Within rev-vdW-DF2, S (space group P3221) (remark: doubtful: it relaxed to a cell whose proportions differ from the given one's by over 8%) is found to have a hole effective mass (harmonic mean over directions) of 1.553 mₑ.